DFT results

At the HSE06 level, the H_i defect in hexagonal boron nitride (at the measured lattice, charge 0, spin 1/2, about C3v symmetry, nucleus: B with 3 N at 1.44 to 1.45 Å, 2.43 Å from the atom with the most spin, mean of 3 alike) (remark: this charge is never the stable one; in a test radical the isotropic part was over 25% off the all-electron value) shows an isotropic ¹¹B hyperfine coupling a of -1.26 MHz and an axial ¹¹B hyperfine coupling b (A∥ = a + 2b) of 1.12 MHz.